Computed values

2H-stannic sulfide, +1.6% biaxial strain in (0001), no Poisson relaxation; MACE-MPA-0+D3(BJ) (machine-learned potential); ΔE vs. the undeformed cell: 6.409 meV atom⁻¹; mean in-plane stress (negative in compression): 2.758 GPa